{"compound": "wurtzite-phase Ga0.67Sc0.33N (0001) layer between two grounded Ta-terminated TaC (111) contacts", "system": "monodomain film with 8 cation planes and abrupt contacts, minority cation ordered in zigzag chains, mismatch taken up by straining the rocksalt TaC, contact at the head end of P", "method": "r²SCAN+rVV10", "remark": "not checked against measurements", "distance from the film's outermost cations to the electrode's first plane [Å]": 2.20, "buckling of the electrode's first plane [Å]": 0.08, "Bader charge of the nearer half of the electrode [e/nm²]": 2.85, "mean Bader charge of the film's outermost N [e]": -1.69, "greatest height of the film's N beyond its outermost cations [Å]": -0.45}
{"compound": "transition state for the gas-phase silylation reaction Mo(CH2CHCH2)4 + SiH4 → Mo(CH2CHCH2)3(SiH3) + CH3CHCH2", "system": "on the singlet surface", "method": "ωB97X-D3(BJ)", "magnitude of the imaginary frequency [cm-1]": 704, "Mo-H distance (additional bond between the two reactants) [Å]": 1.69, "Mo-H Mayer bond order (additional bond between the two reactants)": 0.46, "C-Si distance (additional bond between the two reactants) [Å]": 2.61, "C-Si Mayer bond order (additional bond between the two reactants)": 0.16, "total Hirshfeld charge on the first reactant's atoms [e]": 0.11}
{"compound": "free-standing Hf0.5Zr0.5O2 slab (parent phase: polar orthorhombic Pca21, orientation: (001), cation layers: 3)", "system": "1 O²⁻ per 53 Å² in excess on the positive surface with an equal deficit on the negative surface, 1×2 cell, Hf and Zr occupying alternate planes, polar along c", "method": "HSE06 on r²SCAN+rVV10 geometries", "remark": "not checked against measurements", "energy of the crystal that it was cut from relative to the bulk monoclinic (P21/c) phase [meV per cation]": 67.1}
{"compound": "reaction Rh(acac)(cod)* + O* → Rh(CH3C(O)CHC(CH2)O)(cod)* + OH* on Rh(111) precovered with 5.1 O per nm²", "system": "1.57 nm² cell, acac: acetylacetonate, cod: 1,5-cyclooctadiene", "method": "harmonic transition-state theory on r²SCAN+rVV10//rev-vdW-DF2", "remark": "the same calculation in rev-vdW-DF2 missed its lab check on clean surfaces' barriers; the slab's lower magnetic state isn't used; may be too fast, as any rise to the separated fragments isn't counted", "log10 of the forward rate constant in s⁻¹ (200 °C, per site at unit coverages)": 6.1, "log10 of the forward rate constant in s⁻¹ (300 °C, per site at unit coverages)": 7.2, "log10 of the forward rate constant in s⁻¹ (400 °C, per site at unit coverages)": 8.1}
{"compound": "4H-silicon carbide", "system": "nearest-neighbor Ga_Si–Mg_Si pair, 4H polytype, charge -1, Cs symmetry, local vibrational mode: the 3rd highest of 3, mostly of atoms other than the defect's Mg, in a phonon gap", "method": "RPBE at r²SCAN's lattice", "remark": "its lab check passed, but had no case like this; the ground state's spin is unsure", "harmonic wavenumber [cm-1]": 652}
{"compound": "SiI2OC(CH3)(CHC(CH3)(O)) adsorbed on Ni/Si-terminated NiSi(010) (axes b < a < c)", "method": "rev-vdW-DF2", "net Bader charge on the adsorbate [e]": -1.61, "work function change on adsorption (one adsorbate per 1.73 nm²) [eV]": -0.54, "highest harmonic wavenumber of the adsorbate [cm-1]": 3036}
{"compound": "Ru(0001), with a full layer of H in fcc hollows", "system": "recoil ejection of Ru from the surface, outward normal recoil of Ru (9 Ru-Ru, 3 Ru-H surface bonds, depth 1.04 Å below the top atom), cell area 1.01 nm², 0 K", "method": "DFT-r2SCAN", "mean length of its Ru-Ru bonds to the surface (before the kick) [Å]": 2.67, "mean length of its Ru-H bonds to the surface (before the kick) [Å]": 1.87, "Bader charge of the kicked Ru (before the kick) [e]": 0.18, "mean Bader charge of the H bonded to it (before the kick) [e]": -0.21, "mean Bader charge of the Ru bonded to it (before the kick) [e]": 0.13}
{"compound": "bixbyite indium oxide", "space_group": "Ia-3, cubic", "system": "nearest-neighbor H_i–O_i pair, net magnetization 1 μB (q = +2), 0 μB (q = +1), metastable geometry for q = +2", "method": "DD-r²SCAN", "remark": "the pair isn't bound at some charges; from an extrapolated curve; such values missed their lab check", "relaxation energy (charge +2, from the geometry of charge +1) [eV]": 1.24, "Huang Rhys factor (charge +2, from the geometry of charge +1)": 33}
{"compound": "N2 on Ir(111) with 2.9 preadsorbed CH2CHCH2 per nm²", "system": "simulation cell of 1.03 nm² in the surface plane", "method": "RPBE//rev-vdW-DF2", "remark": "the same calculation in rev-vdW-DF2 missed its lab check on clean surfaces", "adsorption energy (negative if bound) [eV]": 0.23, "change in adsorption energy from the clean surface (positive if weaker) [eV]": 0.40}
{"compound": "oxidative addition [Rh(Me-amd)(CO)2] + H2O → [RhH(Me-amd)(OH)(CO)2] in the gas phase", "system": "Me-amd: N,N'-dimethylacetamidinate", "method": "ωB97X-D3(BJ)", "activation entropy at 298 K and 1 bar (from separated reactants, singlet path) [J/(mol K)]": -147.5, "zero-point contribution to the activation enthalpy (from separated reactants, singlet path) [kJ/mol]": -2.2}
{"compound": "rearranged, initially bare m-ZrO2(001) slab with O replaced at an areal density of 2.8 nm⁻² by 2 F per O", "system": "lateral cell area of 1.07 nm²", "method": "HSE06//r²SCAN+rVV10", "highest occupied level of the slab's upper half (relative to vacuum) [eV]": -8.74, "lowest unoccupied level of the slab's upper half (relative to vacuum) [eV]": -3.13}
{"compound": "zinc-blende ZnS", "space_group": "F-43m", "system": "Co migration by the interstitial mechanism, path: the lowest for long-range travel, charge +1", "method": "DFT-r2SCAN", "remark": "not checked against measurements", "lowest principal value of the saddle's elastic dipole less the ground state's orientation average (positive if it expands the crystal) [eV]": 1.9, "middle principal value of the saddle's elastic dipole less the ground state's orientation average (positive if it expands the crystal) [eV]": 3.3, "highest principal value of the saddle's elastic dipole less the ground state's orientation average (positive if it expands the crystal) [eV]": 4.3}
{"compound": "alpha-alumina", "space_group": "R-3c, rhombohedral", "system": "nearest-neighbor Ca_Al–Zr_Al pair, charge +1, spin 1/2, about C1 symmetry, nucleus: Al with 6 O at 1.80 to 2.01 Å, 1.97 Å from the atom with the most spin", "method": "PBEsol on HSE06 geometries", "quadrupole coupling eQVzz/h of ²⁷Al [MHz]": 4.76, "net spin on the atom (in its Voronoi cell) [electrons]": -0.005}
{"compound": "rutile GeO2", "space_group": "P42/mnm", "system": "N on O's site next to N on O's site, charge +1, spin 1/2, about C1 symmetry, nucleus: O with 3 Ge at 1.85 to 1.93 Å, 2.43 Å from the atom with the most spin", "method": "DFT-HSE06", "remark": "this charge is never the stable one", "net p spin on the atom (in its PAW sphere) [electrons]": 0.018}
{"compound": "alpha-cristobalite SiO2 (101) surface carrying 4.9 × 10¹⁴ single silanols/cm²", "system": "band of the Hf-O stretch of OH bonded to Hf (one mode per cell) at the reacting site before the step Hf-O-H* + Ti(OMe)4 → Hf-O-Ti(OMe)3* + MeOH (earlier: HfCl4 binds at O-H and loses Cl as HCl, then H2O replaces the grafted group's Cl with OH, releasing HCl (three times)), lateral cell size 1.6 nm²", "method": "rev-vdW-DF2", "remark": "such values missed their lab check in r2SCAN+rVV10; less sure, as it couples to atoms that were held", "harmonic wavenumber [cm-1]": 685}
{"compound": "GeSe2 (amorphous)", "system": "one Ne atom, at rest in the lowest-energy site of one cell, centered 3.58 Å from the nearest atom of the pristine glass, shortest contact Ne–Se 3.58 Å", "method": "r²SCAN+rVV10", "remark": "a learned potential made the glass", "Bader charge of Ne [e]": -0.03, "largest displacement of an atom of the glass [Å]": 0.02, "strain energy of the glass [eV]": 0.00}
{"compound": "initially bare Al(100), then modified (added O: 3.1 per nm²)", "system": "recoil ejection of O from the surface, kick along the outward normal to the O atom, which has 3 O-Al bonds to the surface and is outermost, 1.27 nm² cell at 0 K, one trajectory after a recoil of 10.07 eV", "method": "r²SCAN molecular dynamics", "greatest force pulling the O back [eV/Å]": 5.22, "rise of the O at the greatest force [Å]": 1.07, "angle of its flight from the normal (as the O comes clear) [degrees]": 21, "kinetic energy of its lateral motion (as the O comes clear) [eV]": 0.11, "kinetic energy of the slab (as the O comes clear) [eV]": 0.74, "largest displacement in the slab (as the O comes clear) [Å]": 1.26}
{"compound": "amorphous InGaO_x (In/Ga = 3/1)", "system": "H atom (of a hydroxyl; nearest O at 1.013 and 1.56 Å; its O has In at 2.25 Å (which has 5 O), In at 2.28 Å (6 O), In at 2.36 Å (7 O)) at interstitial H (charge -1; as a hydroxyl; nearest metals In at 2.5 Å, In at 2.5 Å, In at 2.6 Å, In at 2.8 Å and In at 3.2 Å)", "method": "DFT-r2SCAN", "remark": "such values missed their lab check, which had only other elements; a learned potential made the glass; metals trap two of the electrons, and in HSE06 such forms are almost never as stable as charge +1; includes a lasting rearrangement of the glass", "quadrupole coupling C_Q of ²H [MHz]": 0.161, "field-gradient asymmetry η": 0.08}
{"compound": "palladium (111) surface, bare before adsorption, with 15.3 × 10¹⁴ Cl atoms/cm² adsorbed", "system": "lateral cell area of 0.79 nm²", "method": "r²SCAN+rVV10", "remark": "a rebuilt layer, which a real surface needn't reach; its electronic state is in doubt; r2SCAN+rVV10's magnetism here may be an artefact", "mean Bader charge (added Cl bonded to 2 Pd, with at least one of those over 0.6 Å above it) [e]": -0.40, "mean Cl-Pd bond length (added Cl bonded to 2 Pd, with at least one of those over 0.6 Å above it) [Å]": 2.363}
{"compound": "SiH(NMe2)3 adsorbed on bare GaN(10-10)", "system": "non-dissociative adsorption, θ = 1.01 nm⁻²", "method": "RPBE-D3//r²SCAN+rVV10", "remark": "not checked against measurements; at best metastable, as a reacted form is lower in r2SCAN+rVV10", "adsorption energy (negative if bound) [eV]": -1.80}
{"compound": "AlCl3(a) → AlCl2(a) + Cl(a) on Al-terminated Al3Ti(110) predosed to a coverage of 8.6 Br atoms/nm²", "system": "simulation cell of 1.4 nm² in the surface plane", "method": "RPBE//rev-vdW-DF2", "remark": "the layer has a lower arrangement that the search missed; the surface itself rearranges; the layer rearranges into a higher form than its reference, and a lower one may exist; may include a further rebuilding of the surface; only an estimate, as no saddle converged; it binds differently on the clean surface", "energy of the transition state less that on the clean surface, both relative to the gas [eV]": 2.39}
{"compound": "Al2O3 on SiO2/Si(001)", "system": "O atom (bonded to 2 Si at 1.62 to 1.68 Å with an angle of 132°; 3.5 Å from the defect's centre; 0.8 Å into the amorphous SiO2 from the Si/SiO2 interface at the channel's upper face) at a Si dangling bond (backed by three Si) (charge -1; 0.2 Å into the Si from the Si/SiO2 interface at the channel's upper face) in a stack", "method": "HSE06 ΔSCF", "remark": "atoms' shifts narrowly missed their lab check; one small model of the interface", "core-level O 1s binding-energy shift (relative to the mean line inside the amorphous SiO2 on the channel's upper face without the defect) [eV]": -1.67}
{"compound": "amorphous GaZnO_x (Ga/Zn = 5/1)", "system": "O atom (bonded to 3 Ga and 1 Zn; 3.19 Å from the defect) at interstitial H (charge -1; as a hydroxyl; nearest metals Zn at 2.5 Å, Ga at 2.5 Å, Zn at 2.6 Å, Ga at 2.8 Å and Ga at 3.0 Å)", "method": "DFT-r2SCAN", "remark": "not checked against measurements; a learned potential made the glass; metals trap two of the electrons; without the cell's charged background, about 0.2 eV higher per unit of positive charge; with the core hole its sign may differ", "initial-state O 1s binding-energy shift (relative to its element's mean in the defect-free film) [eV]": -0.21, "initial-state O 1s binding-energy shift (relative to the same atom without the defect) [eV]": -0.12}
{"compound": "triclinic Ge4Se3S", "space_group": "P-1, triclinic", "system": "O_i, atomically ordered alloy", "method": "r²SCAN+rVV10 with HSE06 band edges", "remark": "a lower state may be missing", "transition level above valence band (0/-2) [eV]": 0.94, "transition level below conduction band (0/-2) [eV]": 0.52}